Simulation summary

Compound & Space group & Functional & Lowest Γ-point phonon frequency excluding acoustic modes (imaginary reported as negative) [cm⁻¹] \\
\hline
CaS$_{2}$O$_{6}$ & R3 & SevenNet-l3i5+D3(BJ) (machine-learned potential) & 89.57 \\